First-principles data

compound & method & remark & shortest distance to an Co atom at the most stable adsorption site [Å] & adatom height at the lowest-energy site, relative to the outermost atom of the clean surface [Å] & net Bader charge at the lowest-energy adsorption site [e] & adatom local spin magnetic moment, magnitude, by Hirshfeld analysis at the energetically most favorable site [Bohr magnetons] \\
\hline
single Ru adatom on Co(0001) with Zr in a quarter of its top layer & RPBE & the added element's arrangement is assumed & 2.39 & 1.20 & -0.65 & 1.55 \\